{"formula": "monoclinic SnMgSi₂O₇", "sg": "C2", "case": "Al replacing Si (Al_Si), site fraction 1/6", "xc": "PBEsol", "substitution energy [eV]": 2.43}
{"formula": "Zr2PdSb3", "sg": "P-4m2", "case": "neutral Sb vacancy (5-fold site), 24-atom cell", "xc": "r²SCAN", "density of states within about 0.4 eV of the Fermi level [states/eV per atom]": 0.509}
{"formula": "tetragonal Co₅Ta₄", "sg": "I4/mmm", "case": "(1 0 0) slab, 8.0 Å slab", "xc": "WC", "calculated band gap [eV]": 0.00}
{"formula": "beta-TeI", "sg": "C2/m", "case": "sheet, 2 layers", "xc": "vdW-DF3-opt1", "ionization energy [eV]": 5.91}
{"formula": "β1-AlCu₃", "sg": "Fm-3m", "case": "Mg replacing Cu (Mg_Cu) (next to 4 Al and 4 Cu), site fraction 1/24", "xc": "HSE06", "density of states within about 0.4 eV of the Fermi level [states/eV per atom]": 0.232}
{"formula": "monoclinic Ba₆PN₂", "sg": "C2/m", "xc": "SevenNet-l3i5 (machine-learned potential)", "formation energy [eV per atom]": -0.62}
{"formula": "rhombohedral IrCo₇Ge₈", "sg": "R3", "xc": "HSE06", "calculated band gap [eV]": 0.00}
{"formula": "trigonal In₅Ag₉", "sg": "P3m1", "xc": "MACE-MPA-0 (machine-learned potential)", "formation energy [eV per atom]": 0.05}
{"formula": "trigonal TaZrC₂", "sg": "P3m1", "case": "neutral Zr vacancy defect (Vac_Zr) (site 3 of 3), supercell size: 36 atoms", "xc": "r²SCAN+SOC", "density of states within about 0.4 eV of the Fermi level [states/eV per atom]": 0.242}
{"formula": "trigonal NbTaN", "sg": "P-3m1", "xc": "MACE-MPA-0 (machine-learned potential)", "remark": "without LO-TO splitting", "highest zone-center phonon [cm⁻¹]": 569}
{"formula": "monoclinic Tl₅LaS₄", "sg": "C2/m", "case": "(1 0 0) slab, 16.6 Å slab", "xc": "HISS", "electron affinity [eV]": 3.53}
{"formula": "NbSi", "sg": "P213", "case": "neutral H interstitial, 32-atom cell", "xc": "SCAN", "density of states within about 0.4 eV of the Fermi level [states/eV per atom]": 0.410}